r²SCAN+rVV10 predicts that the reaction Cu(acac)2 → Cu(acac)* + acac* (dissociative adsorption) on clean (111) surface of Ir (1.02 nm² cell) (remark: this method missed its lab check on barriers; a higher saddle may lie on the way; a lower path may exist; crowded by its periodic images; the saddle covers only a later part of the step) has an Ea (relative to the adsorbed state) of 0.56 eV and an overall reaction barrier, maximum energy rise from any state to a subsequent state of 0.56 eV.
optB88-vdW//rev-vdW-DF2 predicts that the surface reaction CH3OH(ads) + Cl(ads) → CH3O(ads) + HCl(ads) on Rh(211) bearing 5.6 preadsorbed Cl per nm² (1.07 nm² cell) (remark: not checked against measurements) has a reaction energy for separately adsorbed reactants and products of 0.84 eV.
harmonic transition-state theory on RPBE//rev-vdW-DF2 predicts that Al(CH3)2Cl2* → Al(CH3)2Cl* + Cl* on θ-CuAl2(101) (Al/Cu-terminated) has a log10 of the forward rate constant in s⁻¹ at 200 °C of 9.0, a log10 of the forward rate constant in s⁻¹ at 300 °C of 9.6, a log10 of the forward rate constant in s⁻¹ at 400 °C of 10.0 and a log10 of the site-normalized backward rate constant in s⁻¹ at unit coverages, 300 °C of 7.0.
RPBE//r²SCAN+rVV10 predicts that the reaction Ga* + 3 F* + H(Me2amd)(g) → Ga vacancy + GaF2(Me2amd)(g) + HF(g) (Me2amd = N,N'-dimethylacetamidinate) at a top Ga atom (originally bonded to 5 F) on amorphous GaF3 (1.39 nm² cell) (remark: r2SCAN+rVV10 missed its lab check on which materials etch; one site of one small amorphous model) has a ΔE_overall per atom removed of 1.18 eV.
PBE0-D4//rev-vdW-DF2 gives solid Hf(C8H13O3)2(OiPr)2 (C8H13O3 has SMILES CC([O-])=CC(=O)OC(C)(C)C) (molecular crystal, space group C2/c, 2 formula units per primitive cell) (remark: the same calculation in rev-vdW-DF2 missed its lab check on differences between like compounds; melting and decomposition are ignored; this method overstates metal-organics' vapor pressures, on average over tenfold) a log10 vapour pressure (Pa) at 25 °C of -0.9.
one-shot HSE06 on r²SCAN+rVV10 orbitals and geometries predicts that bulk rock salt (Fm-3m) ZnO (remark: not checked against measurements) has an energy difference ΔE relative to the bulk P63mc wurtzite polymorph of 256.7 meV per cation.
LAK ΔSCF on r²SCAN geometries gives a hydroxyl's O at interstitial H (charge -1; with two electrons trapped on metals) in amorphous In-Ga-Zn oxide (In:Ga:Zn = 5:1:3) (remark: a learned potential made the glass; most sites may ionize in a larger cell; some sites aren't minima in HSE06; most sites include a lasting rearrangement of the glass; most sites are probably less stable than at charge +1) a 1σ scatter in ΔEB(O 1s) over 26 sites of 0.45 eV.
GGA-PBEsol predicts that the complex formed by N incorporated on the S sublattice and Ta incorporated on the W sublattice in 2H-WS2 (2H polytype, at the measured lattice, charge -1, Cs symmetry) has an average N–W bond length over 2 bonds to the defect N of 2.004 angstrom.